DFT results

Th2N2Se (P-3m1), (11-20) surface, 8.0 Å film
functional: hybrid DFT (HSE06)
conduction band minimum below the vacuum level: 2.02 eV

ZrSnSe4 (P21/m), 2D form, layer count 1
functional: r2SCAN+D3(BJ)
conduction band minimum below the vacuum level: 5.22 eV

ZnGaAsS (11-20) (R3m), 17.6 Å slab
functional: DFT (r2SCAN)
conduction band minimum below the vacuum level: 3.65 eV

RaF2 (110) (Fm-3m), 9.0 Å slab
functional: DFT (r2SCAN)
conduction band minimum below the vacuum level: 0.57 eV